adsorbate-free rutile-type GeO2(110), ordered monolayer of the alcohol C12H26O (R-OH → RO* + H*, R = dodecyl, H* on a surface anion), surface density 4.2 molecules per nm², 3 in each cell by BEEF-vdW on rev-vdW-DF2 geometries (remark: not checked against measurements; sensitive to the slab's thickness; protons moved, so the layer isn't quite the equation's product) → average reaction energy per adsorbate (uncoated surface and gas as reference, negative = favourable) -1.54 eV
(01-12) surface of α-AlF3 at its pentacoordinate site, ligand transfer F* + AlCl(CH3)2 → Cl* + AlF(CH3)2, which hands Cl to a top Al atom (originally bonded to 5 F; already with 1 Cl in place of as many F), 1.92 nm² surface cell by ωB97M-V//r2SCAN+rVV10 (remark: not checked against measurements; other bonds change too) → adsorption energy before reaction (negative if bound) -1.85 eV
NH2/NH-terminated a-Si3N4 (4.3 NH2 nm⁻², 4.3 NH nm⁻²), etch step (*N)2(*NH)Si(NH2) + HF(g) + HF(g) → (*N)2(*NH)SiF + HF(g) + NH3(g) (HF replacing NH2, with a second HF as the proton's relay), initial coordination shell of the reacting Si: 4 N at 1.71, 1.71, 1.81 and 1.85 Å, scissile bond 1.71 Å, supercell area 1.16 nm² by r2SCAN+rVV10 (remark: its edge-sharing tetrahedra may be unusually reactive; one patch of a glass that a learned potential made; one site of one small amorphous model; the surface is metastable, as it has a lower form) → ZPE(separated products) − ZPE(separated reactants) 0.03 eV
gas-phase reaction Hf(NCO)(OMe)3 → Hf(OMe)3 + NCO by a collision-limit estimate on r2SCAN-D4//PBE0-D3(BJ) (remark: not checked against measurements) → maximum possible log10 k∞ at 200 °C, k∞ in s⁻¹ -37.0, maximum possible log10 k∞ at 300 °C, k∞ in s⁻¹ -27.1, maximum possible log10 k∞ at 400 °C, k∞ in s⁻¹ -20.1
α-Al2O3, Ga_Al-La_Al complex, charge +1, spin 1/2, about C1 symmetry, nucleus: Al with 6 O at 1.79 to 2.04 Å, 2.0 Å from the atom with the most spin by DFT-HSE06 (remark: the isotropic part lacks core polarization) → isotropic hyperfine parameter a for ²⁷Al -12.5 MHz, axial part b of the aluminum-27 hyperfine interaction (A∥ = A_iso + 2b) 0.63 MHz
complex of Sn(SiCl3)Cl with SiCl4 resulting from gas-phase silyl group transfer between SnCl2 and Si2Cl6, singlet spin state by ωB97X-D3(BJ) → entropy change from the isolated reactants at 298 K and 1 bar -157.6 J/(mol K), d(Sn–Cl) of the additional bond between the reactants 3.15 angstrom, Mayer bond order (MBO) of the additional Sn–Cl bond linking the reactants 0.15, net Hirshfeld charge on the first reactant moiety -0.02 e
CuAl2 in #140, F atoms randomly occupying interstitial sites, N_defects/N_sites = 2.9/100 by LDA on PBEsol geometries → N(E_F) 0.33 states/(eV atom)
ZrO2 in #14, baddeleyite, a < b < c, β = 99°, uniaxial tensile stress along [100] by DFT-r2SCAN → effective elastic modulus of the slowest sound wave at tensile strain ε = 11.9% 29.1 GPa